DFT results

hydroxylated wurtzite ZnO(0001) (5.6 bridging OH/nm²), surface Zn atom (bonded to 3 O, and to O of the adsorbate; 1.3 Å below the adsorbate-free surface's top heavy atom) beside intact adsorbed EtOH, coverage 0.92 per nm² by r2SCAN on r2SCAN+rVV10 geometries (remark: the slab has an unscreened polarization field; at best metastable, as a reacted form is lower; a bond of the surface opens) -> ground-state partial charge on Zn from Bader analysis 1.29 e, Bader charge of Zn with the core hole (hole charge included) 1.87 e
amorphous InGaZnO4 with 6.9 OH groups/nm², surface Zn atom (bonded to 4 O; 2.6 Å below the adsorbate-free surface's top heavy atom; one of 2 alike) beside reacted SiMe3Cl (split into C3H9Si (on O) and Cl (on In)), coverage 0.86 per nm² by r2SCAN on r2SCAN+rVV10 geometries (remark: one small patch, and a learned potential made the glass; the surface is metastable, as it has a lower form; other products may be lower) -> ground-state partial charge on Zn from Bader analysis 1.29 e, Bader charge of Zn with the core hole (hole charge included) 1.89 e